First-principles data

Compound, Symmetry, Functional, Plasma energy ħω_p [eV], rms Fermi velocity ⟨v_F²⟩^(1/2) [×10⁵ m/s], Interconnect figure of merit ρλ [×10⁻¹⁶ Ω m²], Minimum plasma energy ħω_p [eV], Maximum Drude plasma frequency [eV], Resistivity scaling figure of merit ρλ for the best axis [×10⁻¹⁶ Ω m²]
Pd4Cu3In2 intermetallic, "C2/m, no. 12", r2SCAN, 6.63, 8.83, 10.3, 5.52, 7.39, 8.94